Calculated properties

Cs7O (P-6m2)
functional: DFT-r2SCAN
plasma frequency: 1.63 eV
rms electron group velocity at E<sub>F</sub>: 3.59 ×10⁵ m/s
resistivity–mean free path product (ρλ): 69.6 ×10⁻¹⁶ Ω m²
lowest plasma frequency ω<sub>p</sub>: 1.62 eV
maximum Drude plasma frequency: 1.64 eV
ρ<sub>0λ</sub> along the best axis: 69.5 ×10⁻¹⁶ Ω m²

monoclinic La<sub>2</sub>C<sub>2</sub>Te (C2/c, no. 15)
functional: DFT-r2SCAN
plasma frequency: 1.11 eV
rms electron group velocity at E<sub>F</sub>: 2.76 ×10⁵ m/s
resistivity–mean free path product (ρλ): 123 ×10⁻¹⁶ Ω m²
lowest plasma frequency ω<sub>p</sub>: 0.45 eV
maximum Drude plasma frequency: 1.51 eV
ρ<sub>0λ</sub> along the best axis: 73.2 ×10⁻¹⁶ Ω m²

Sc3NbNi8 (R3m)
functional: DFT-r2SCAN
plasma frequency: 2.28 eV
rms electron group velocity at E<sub>F</sub>: 1.76 ×10⁵ m/s
resistivity–mean free path product (ρλ): 19.8 ×10⁻¹⁶ Ω m²
lowest plasma frequency ω<sub>p</sub>: 1.95 eV
maximum Drude plasma frequency: 2.43 eV
ρ<sub>0λ</sub> along the best axis: 17.8 ×10⁻¹⁶ Ω m²

Ti3PO2 (P-3m1)
functional: DFT-r2SCAN
plasma frequency: 2.69 eV
rms electron group velocity at E<sub>F</sub>: 2.62 ×10⁵ m/s
resistivity–mean free path product (ρλ): 19.3 ×10⁻¹⁶ Ω m²
lowest plasma frequency ω<sub>p</sub>: 2.44 eV
maximum Drude plasma frequency: 2.81 eV
ρ<sub>0λ</sub> along the best axis: 17.9 ×10⁻¹⁶ Ω m²

orthorhombic Ca<sub>2</sub>Pd<sub>3</sub>Al<sub>9</sub> (Cmcm, no. 63)
functional: DFT-r2SCAN
plasma frequency: 3.14 eV
rms electron group velocity at E<sub>F</sub>: 6.15 ×10⁵ m/s
resistivity–mean free path product (ρλ): 32.4 ×10⁻¹⁶ Ω m²
lowest plasma frequency ω<sub>p</sub>: 2.19 eV
maximum Drude plasma frequency: 3.56 eV
ρ<sub>0λ</sub> along the best axis: 25.5 ×10⁻¹⁶ Ω m²

BaMg2PdGa (P4/mmm)
functional: DFT-r2SCAN
plasma frequency: 2.76 eV
rms electron group velocity at E<sub>F</sub>: 5.00 ×10⁵ m/s
resistivity–mean free path product (ρλ): 35.5 ×10⁻¹⁶ Ω m²
lowest plasma frequency ω<sub>p</sub>: 2.67 eV
maximum Drude plasma frequency: 2.93 eV
ρ<sub>0λ</sub> along the best axis: 30.5 ×10⁻¹⁶ Ω m²

orthorhombic La<sub>2</sub>InBi<sub>5</sub> (Cmmm, no. 65)
functional: r²SCAN+rVV10
plasma frequency: 4.64 eV
rms electron group velocity at E<sub>F</sub>: 6.83 ×10⁵ m/s
resistivity–mean free path product (ρλ): 16.9 ×10⁻¹⁶ Ω m²
lowest plasma frequency ω<sub>p</sub>: 4.22 eV
maximum Drude plasma frequency: 5.07 eV
ρ<sub>0λ</sub> along the best axis: 14.6 ×10⁻¹⁶ Ω m²

hexagonal Ru<sub>4</sub>Ir<sub>3</sub> (P6<sub>3</sub>/m, no. 176)
functional: DFT-r2SCAN
plasma frequency: 6.29 eV
rms electron group velocity at E<sub>F</sub>: 5.27 ×10⁵ m/s
resistivity–mean free path product (ρλ): 7.08 ×10⁻¹⁶ Ω m²
lowest plasma frequency ω<sub>p</sub>: 5.66 eV
maximum Drude plasma frequency: 7.40 eV
ρ<sub>0λ</sub> along the best axis: 4.96 ×10⁻¹⁶ Ω m²

tetragonal ZrPd<sub>12</sub>Sn<sub>3</sub> (P4/mmm, no. 123)
functional: DFT-r2SCAN
plasma frequency: 2.58 eV
rms electron group velocity at E<sub>F</sub>: 4.16 ×10⁵ m/s
resistivity–mean free path product (ρλ): 32.0 ×10⁻¹⁶ Ω m²
lowest plasma frequency ω<sub>p</sub>: 2.16 eV
maximum Drude plasma frequency: 2.77 eV
ρ<sub>0λ</sub> along the best axis: 28.3 ×10⁻¹⁶ Ω m²

orthorhombic CaPd<sub>3</sub>In<sub>5</sub> (Cmcm, no. 63)
functional: DFT-r2SCAN
plasma frequency: 3.90 eV
rms electron group velocity at E<sub>F</sub>: 6.09 ×10⁵ m/s
resistivity–mean free path product (ρλ): 21.2 ×10⁻¹⁶ Ω m²
lowest plasma frequency ω<sub>p</sub>: 2.82 eV
maximum Drude plasma frequency: 4.78 eV
ρ<sub>0λ</sub> along the best axis: 15.1 ×10⁻¹⁶ Ω m²

CaLa4Ru (P21/m)
functional: DFT-r2SCAN
plasma frequency: 2.13 eV
rms electron group velocity at E<sub>F</sub>: 2.37 ×10⁵ m/s
resistivity–mean free path product (ρλ): 27.5 ×10⁻¹⁶ Ω m²
lowest plasma frequency ω<sub>p</sub>: 1.85 eV
maximum Drude plasma frequency: 2.44 eV
ρ<sub>0λ</sub> along the best axis: 22.0 ×10⁻¹⁶ Ω m²

tetragonal PrFe<sub>4</sub>B<sub>4</sub> (P4<sub>2</sub>/n, no. 86)
functional: DFT-r2SCAN
plasma frequency: 1.14 eV
rms electron group velocity at E<sub>F</sub>: 1.19 ×10⁵ m/s
resistivity–mean free path product (ρλ): 48.4 ×10⁻¹⁶ Ω m²
lowest plasma frequency ω<sub>p</sub>: 1.08 eV
maximum Drude plasma frequency: 1.25 eV
ρ<sub>0λ</sub> along the best axis: 44.3 ×10⁻¹⁶ Ω m²